First-principles data

crystal, case, functional, remark, result
amorphous In-Ga oxide (In:Ga = 1:5), "O atom (bonded to 3 Ga at 1.87 to 1.92 Å), defect-free, quenched sample 2", r²SCAN with semicore states, such values missed their lab check; a learned potential made the glass, ¹⁷O quadrupolar coupling constant C_Q 7.03 MHz
amorphous indium gallium oxide with an atomic In:Ga ratio of 2:1, "O atom (bonded to 3 In and 1 Ga; 3.28 Å from the defect) at an O vacancy (charge 0; the missing O was bonded to 4 In; nearest metals In at 1.9 Å, In at 2.1 Å, In at 2.2 Å, In at 2.6 Å and In at 3.6 Å)", HSE06 on r²SCAN geometries, such values missed their lab check; a learned potential made the glass; it may ionize in a larger cell, ¹⁷O quadrupolar coupling constant C_Q 1.61 MHz
amorphous InGaZnO4 (cooled at 270 K/ps), "O atom (bonded to 1 In, 1 Ga and 2 Zn; 3.66 Å from the defect) at an O vacancy (charge 0; the missing O was bonded to 1 In and 2 Zn; nearest metals Zn at 1.4 Å, In at 1.7 Å, Zn at 1.8 Å, In at 3.2 Å and Zn at 3.5 Å)", r²SCAN, such values missed their lab check; a learned potential made the glass; the structure isn't a minimum in HSE06, ¹⁷O quadrupolar coupling constant C_Q -2.88 MHz; EFG tensor asymmetry 0.50
amorphous Ga-Zn oxide (Ga:Zn = 5:1), "O atom (bonded to 3 Ga; 2.40 Å from the defect) at an O vacancy holding two H (charge 0; as two H on metals; the missing O was bonded to 3 Ga; nearest metals Ga at 1.6 Å, Ga at 2.0 Å, Ga at 2.1 Å, Ga at 3.5 Å and Ga at 3.5 Å)", r²SCAN, such values missed their lab check; a learned potential made the glass, ¹⁷O quadrupolar coupling constant C_Q 3.63 MHz; EFG tensor asymmetry 0.30
amorphous In-Ga-Zn oxide (In:Ga:Zn = 10:1:1), "O atom (bonded to 3 In; 2.79 Å from the defect) at an O vacancy (charge +2; the missing O was bonded to 4 In; nearest metals In at 2.1 Å, In at 2.4 Å, In at 2.6 Å, In at 2.6 Å and Zn at 3.4 Å)", LAK on r²SCAN geometries, such values missed their lab check; a learned potential made the glass, ¹⁷O quadrupolar coupling constant C_Q 4.30 MHz
a-InGaZnO (In:Ga:Zn = 1:3:6), "O atom (bonded to 1 In, 1 Ga and 2 Zn; 2.89 Å from the defect) at an O vacancy (charge +2; the missing O was bonded to 1 Ga and 2 Zn; nearest metals Zn at 1.9 Å, Ga at 2.4 Å, Zn at 2.5 Å, Ga at 2.8 Å and Zn at 3.6 Å)", HSE06 on r²SCAN geometries, such values missed their lab check; a learned potential made the glass, ¹⁷O quadrupolar coupling constant C_Q 4.76 MHz
amorphous indium zinc oxide with an atomic In:Zn ratio of 5:1, "O atom (bonded to 3 In; 2.75 Å from the defect) at interstitial H (charge +1; as a hydroxyl; nearest metals In at 2.4 Å, In at 2.5 Å, In at 2.6 Å, In at 2.8 Å and In at 3.3 Å)", r²SCAN, such values missed their lab check; a learned potential made the glass, ¹⁷O quadrupolar coupling constant C_Q 5.29 MHz; EFG tensor asymmetry 0.33
amorphous Ga-Zn oxide (Ga:Zn = 1:1), "O atom (bonded to 2 Ga and 1 Zn; 3.20 Å from the defect) at an O vacancy (charge +2; the missing O was bonded to 2 Ga and 1 Zn; nearest metals Ga at 1.9 Å, Ga at 2.0 Å, Zn at 2.2 Å, Zn at 3.1 Å and Ga at 3.2 Å)", LAK on r²SCAN geometries, such values missed their lab check; a learned potential made the glass, ¹⁷O quadrupolar coupling constant C_Q 4.86 MHz
a-In2O3, "O atom (bonded to 4 In; 3.05 Å from the defect) at an O vacancy holding two H (charge +2; as one H on metal and a hydroxyl; the missing O was bonded to 4 In; nearest metals In at 2.0 Å, In at 2.1 Å, In at 2.7 Å, In at 2.8 Å and In at 3.8 Å)", LAK on r²SCAN geometries, "such values missed their lab check; a learned potential made the glass; the sign means little, as η is near 1", ¹⁷O quadrupolar coupling constant C_Q -2.08 MHz
amorphous gallium zinc oxide with an atomic Ga:Zn ratio of 2:1, "O atom (bonded to 1 Ga and 3 Zn; 3.97 Å from the defect) at interstitial H (charge -1; as a hydroxyl; nearest metals Zn at 2.4 Å, Zn at 2.5 Å, Zn at 2.6 Å, Zn at 2.8 Å and Ga at 2.8 Å)", r²SCAN, "such values missed their lab check; a learned potential made the glass; metals trap two of the electrons, and in HSE06 such forms are almost never as stable as charge +1; includes a lasting rearrangement of the glass", ¹⁷O quadrupolar coupling constant C_Q 1.74 MHz; EFG tensor asymmetry 0.76
amorphous Ga-Zn oxide (Ga:Zn = 1:2), "O atom (bonded to 4 Zn; 3.27 Å from the defect) at an O vacancy (charge 0; the missing O was bonded to 2 Ga and 1 Zn; nearest metals Ga at 1.5 Å, Ga at 1.6 Å, Zn at 2.0 Å, Zn at 2.7 Å and Zn at 3.6 Å)", LAK on r²SCAN geometries, such values missed their lab check; a learned potential made the glass, ¹⁷O quadrupolar coupling constant C_Q 3.67 MHz
a-InGaZnO (In:Ga:Zn = 1:2:1), "O atom (bonded to 1 In and 2 Ga; 3.45 Å from the defect) at an O vacancy holding two H (charge 0; as two H on metals; the missing O was bonded to 1 Ga and 3 Zn; nearest metals Zn at 1.7 Å, Zn at 1.9 Å, Zn at 1.9 Å, Ga at 2.4 Å and In at 3.5 Å)", r²SCAN, such values missed their lab check; a learned potential made the glass; includes a lasting rearrangement of the glass, ¹⁷O quadrupolar coupling constant C_Q 6.45 MHz; EFG tensor asymmetry 0.06